[HSE06 hybrid DFT] zinc-blende GaP (F-43m), vacancy of P next to interstitial H, charge -1, spin 1/2, about Cs symmetry, nucleus: P with 4 Ga at 2.35 to 2.39 Å, 2.39 Å from the atom with the most spin, mean of 2 alike (remark: the isotropic part lacks core polarization): principal ³¹P hyperfine value (smallest in size) = 87.4 MHz, principal ³¹P hyperfine value (middle in size) = 90.3 MHz, principal ³¹P hyperfine value (largest in size) = 131 MHz